First-principles data

Formula; Space group; System; Functional; Result
Li₂Fe₂PAs; P4mm, no. 99; -; revPBE; electronic DOS in a window of about ±0.2 eV centered on the Fermi energy 0.564 states/eV per atom
GaAlSb₂; R3m, no. 160; (0001) biaxial strain, ε = -2.4%; PET-OMAD-S (machine-learned potential); "ΔE vs. the undeformed cell 11.74 meV atom⁻¹; mean in-plane normal stress in the tension-positive convention -2.800 GPa"
Sr2ZnMoO6; Fm-3m; at 7.5 GPa; DFT (PBE); "lattice parameter along the a axis 7.886 Å; density ρ 5.857 g cm⁻³; average distance from each atom to its closest neighbor 2.095 Å"
ZrTiTaN₃; P3̄m1, no. 164; P3̄m1 ordered phase, 0% dissimilar pairs; DFT (PBEsol); "density ρ 9.539 g cm⁻³; average distance from each atom to its closest neighbor 2.170 Å; lattice parameter along the a axis 3.095 Å; c 15.20 Å"